ferroelectric orthorhombic hafnium dioxide, Hf-site In, charge +1, spin 1, about C1 symmetry, nucleus: O with 3 Hf at 2.06 to 2.15 Å, 2.73 Å from the atom with the most spin / HSE06 hybrid DFT (remark: a lower, rearranged state exists; the electron may be partly the host's own) / principal ¹⁷O hyperfine value (smallest in size): 0.73 MHz / principal ¹⁷O hyperfine value (middle in size): 0.82 MHz / principal ¹⁷O hyperfine value (largest in size): -10.9 MHz / core-polarization part of the isotropic ¹⁷O hyperfine coupling: 3.21 MHz
α-aluminium oxide (R-3c), Si-Si pair (Si_{Al}–Si_{Al}), charge -1, spin 1/2, about C3 symmetry, nucleus: O with 1 Si at 1.79 Å and 3 Al at 1.85 to 2.03 Å, 1.79 Å from the atom with the most spin, mean of 3 alike / HSE06 hybrid DFT (remark: this charge is never the stable one) / principal ¹⁷O hyperfine value (smallest in size): -57.3 MHz / principal ¹⁷O hyperfine value (middle in size): -58.0 MHz / principal ¹⁷O hyperfine value (largest in size): -91.5 MHz / core-polarization part of the isotropic ¹⁷O hyperfine coupling: 7.96 MHz
hafnium orthosilicate (I41/amd), F-vacancy pair (F_{O}–V_{O}), charge 0, spin 1/2, about Cs symmetry, nucleus: O with 1 Si at 1.63 Å and 2 Hf at 2.12 to 2.25 Å, 3.03 Å from the atom with the most spin, mean of 2 alike / HSE06 hybrid DFT (remark: this charge is never the stable one) / principal ¹⁷O hyperfine value (smallest in size): -22.2 MHz / principal ¹⁷O hyperfine value (middle in size): -22.5 MHz / principal ¹⁷O hyperfine value (largest in size): -41.0 MHz / core-polarization part of the isotropic ¹⁷O hyperfine coupling: 4.61 MHz
cassiterite (stannic oxide), N-Zn pair (N_{O}–Zn_{Sn}), charge -2, spin 1/2, about C2v symmetry, nucleus: O with 3 Sn at 2.03 to 2.08 Å, 3.23 Å from the atom with the most spin, mean of 2 alike / HSE06 hybrid DFT / principal ¹⁷O hyperfine value (smallest in size): 2.36 MHz / principal ¹⁷O hyperfine value (middle in size): 2.49 MHz / principal ¹⁷O hyperfine value (largest in size): 3.30 MHz / core-polarization part of the isotropic ¹⁷O hyperfine coupling: -0.33 MHz
β-Ga2O3 (C2/m), Fe on Ga's site next to S on O's site, charge 0, spin 5/2, on the O site with 3 Ga at a mean 1.91 Å and the Ga site with 6 O at a mean 2.00 Å, about C1 symmetry, nucleus: O with 3 Ga at 1.88 to 2.10 Å and 1 Fe at 2.10 Å, 2.1 Å from the atom with the most spin / HSE06 hybrid DFT / principal ¹⁷O hyperfine value (smallest in size): -7.05 MHz / principal ¹⁷O hyperfine value (middle in size): -7.50 MHz / principal ¹⁷O hyperfine value (largest in size): -16.7 MHz / core-polarization part of the isotropic ¹⁷O hyperfine coupling: 2.28 MHz
anatase titania (I41/amd), Ti-site vanadium, charge 0, spin 1/2, about Cs symmetry, nucleus: O with 2 Ti at 1.91 to 1.97 Å and 1 V at 1.95 Å, 1.95 Å from the atom with the most spin, mean of 2 alike / HSE06 hybrid DFT / principal ¹⁷O hyperfine value (smallest in size): 5.03 MHz / principal ¹⁷O hyperfine value (middle in size): -5.14 MHz / principal ¹⁷O hyperfine value (largest in size): 6.61 MHz / core-polarization part of the isotropic ¹⁷O hyperfine coupling: 0.88 MHz
monoclinic zirconium oxide, Ca-vacancy pair (Ca_{Zr}–V_{O}), charge +1, spin 1/2, on the O site with 3 Zr at a mean 2.09 Å, about C1 symmetry, nucleus: O with 3 Zr at 2.05 to 2.22 Å, 2.53 Å from the atom with the most spin / HSE06 hybrid DFT (remark: this charge is never the stable one) / principal ¹⁷O hyperfine value (smallest in size): -2.78 MHz / principal ¹⁷O hyperfine value (middle in size): -3.36 MHz / principal ¹⁷O hyperfine value (largest in size): -52.0 MHz / core-polarization part of the isotropic ¹⁷O hyperfine coupling: 13.8 MHz
HZO (Pc), Al-Y pair (Al_{Hf}–Y_{Zr}), polar orthorhombic phase, Hf and Zr in alternate (001) planes, charge -1, spin 1/2, about C1 symmetry, nucleus: O with 1 Al at 1.98 Å, 1 Hf at 2.05 Å and 1 Zr at 2.21 Å, 2.47 Å from the atom with the most spin / HSE06 hybrid DFT (remark: this charge is never the stable one) / principal ¹⁷O hyperfine value (smallest in size): -5.18 MHz / principal ¹⁷O hyperfine value (middle in size): -5.62 MHz / principal ¹⁷O hyperfine value (largest in size): -59.4 MHz / core-polarization part of the isotropic ¹⁷O hyperfine coupling: 15.1 MHz
C-type yttrium(III) oxide, Y-site Bi, charge -3, spin 1/2, on the Y site with 6 O at a mean 2.28 Å, about C1 symmetry, nucleus: O with 3 Y at 2.20 to 2.26 Å and 1 Bi at 2.36 Å, 2.36 Å from the atom with the most spin / HSE06 hybrid DFT (remark: this charge is never the stable one) / principal ¹⁷O hyperfine value (smallest in size): -7.74 MHz / principal ¹⁷O hyperfine value (middle in size): -9.41 MHz / principal ¹⁷O hyperfine value (largest in size): -31.9 MHz / core-polarization part of the isotropic ¹⁷O hyperfine coupling: 5.61 MHz
B1 magnesia, Sc-Ti pair (Sc_{Mg}–Ti_{Mg}), charge +1, spin 1, about C2v symmetry, nucleus: O with 1 Sc at 2.10 Å and 5 Mg at 2.13 to 2.14 Å, 3.6 Å from the atom with the most spin, mean of 2 alike / HSE06 hybrid DFT / principal ¹⁷O hyperfine value (smallest in size): 0.37 MHz / principal ¹⁷O hyperfine value (middle in size): 0.40 MHz / principal ¹⁷O hyperfine value (largest in size): -0.55 MHz / core-polarization part of the isotropic ¹⁷O hyperfine coupling: -0.04 MHz
α-quartz silicon dioxide (P3221), F-S pair (F_{O}–S_{O}), charge 0, spin 1/2, about C1 symmetry, nucleus: O with 2 Si at 1.62 Å, 3.3 Å from the atom with the most spin / HSE06 hybrid DFT (remark: this charge is never the stable one) / principal ¹⁷O hyperfine value (smallest in size): -5.93 MHz / principal ¹⁷O hyperfine value (middle in size): -5.96 MHz / principal ¹⁷O hyperfine value (largest in size): -9.42 MHz / core-polarization part of the isotropic ¹⁷O hyperfine coupling: 0.59 MHz
rutile germanium oxide, Ge-site Cu, charge 0, spin 3/2, about Cs symmetry, nucleus: O with 2 Ge at 1.84 to 1.86 Å and 1 Cu at 1.93 Å, 1.93 Å from the atom with the most spin / HSE06 hybrid DFT / principal ¹⁷O hyperfine value (smallest in size): -13.3 MHz / principal ¹⁷O hyperfine value (middle in size): -13.3 MHz / principal ¹⁷O hyperfine value (largest in size): -40.6 MHz / core-polarization part of the isotropic ¹⁷O hyperfine coupling: 7.12 MHz